Calculated properties

With r²SCAN+rVV10, we obtain for Si2SeS3 (space group Cm) a hydrostatic pressure coefficient of the energy gap of -199 meV/GPa, a computed V(dE_g/dV) of 2.37 eV, a computed dE_g^dir/d ln V of 1.41 eV and a bulk modulus B of 11.9 GPa.
With r²SCAN, we obtain for Sc2CS (space group R-3m) a real permittivity ε′ at 633 nm of 13 and an Im(ε) at 633 nm of 9.5.
Calculations on TaHfSe4 (space group C2/m) with r²SCAN+rVV10 yield a Hf 5d orbital occupancy per atom of 2.8, a Ta 5d orbital occupancy per atom of 3.7, a Se 4p orbital occupancy per atom of 4.4 and an occupied Se 4p band center relative to the Fermi level of -3.60 eV.
With r²SCAN+rVV10, we obtain for NpRbI2Br6 (space group P-1) a V/N of 37.3 Å^3/atom.
Calculations on Al2AgLa (space group R-3m) with r²SCAN yield a volume-specific absorption cross-section σ_abs/V of a small sphere in H₂O (400–700 nm) of 15 μm²/μm³ and a volume-specific absorption cross-section σ_abs/V of a small sphere in H₂O (700–1350 nm) of 4.6 μm²/μm³.
Calculations on Zn2Pt3Nb (space group P4/mmm) with r²SCAN yield an E_form of -0.67 eV/atom.
Calculations on osarsite (OsAsS) with r²SCAN yield a CBM effective mass of 1.30 m_0.
Calculations on B2 erbium monoantimonide with r²SCAN+rVV10 yield an Er 5d orbital occupancy per atom of 2.0, a Sb 5s orbital occupancy per atom of 1.6, an occupied Sb 5s band center relative to the Fermi level of -9.47 eV, a Sb 5p orbital occupancy per atom of 3.7 and an occupied Sb 5p band center relative to the Fermi level of -2.74 eV.
With r²SCAN, we obtain for CuNiBaAs2 (space group I-4m2) an average Bader volume per Ba atom of 26.0 Å3, an average Bader volume per Ni atom of 14.0 Å3, an average Bader volume per Cu atom of 13.5 Å3 and an average Bader volume per As atom of 24.3 Å3.
Calculations on PaCo2K2O6 (space group P1) with r²SCAN+U yield a N_v at room temperature of 3.6e+20 cm^-3, a splitting between the top valence band and the next same-spin band of 0.15 eV and a magnitude of the VBM offset between spin channels of 0.40 eV.
Calculations on Y4GeSiC (space group Cmcm) with r²SCAN yield a real permittivity ε′ at 633 nm of 8.4 and an Im(ε) at 633 nm of 17.
With r²SCAN shifted to the HSE06 gap, we obtain for Nb2La5O12 (space group C2/m) a computed absorption edge offset above E_g of 0.02 eV, a lowest photon energy with direct absorption coefficient α_dir ≥ 10 μm⁻¹ of 1.87 eV, a direct contribution to the absorption coefficient at 589 nm of 0.00 per μm and an ideal solar conversion efficiency of a 0.5 micron thick PV cell without phonon-assisted absorption of 8.9 %.
With r²SCAN+U shifted to the HSE06 gap, we obtain for CsFeS2O8 (space group P-3m1) a n_⊥c (λ = 589 nm) of 1.71 and a real part of the refractive index for E ∥ c at 589 nm of 1.70.
With r²SCAN, we obtain for BaAg3 (space group Pnma) a real permittivity ε′ at 633 nm of -7.3 and an Im(ε) at 633 nm of 15.
With r²SCAN+rVV10, we obtain for Sc2At3 (space group C2/m) an E_form of -0.93 eV/atom.
With r²SCAN+rVV10, we obtain for C13H17ClN2O (space group P-1) a CBM effective mass of 4.40 m_0.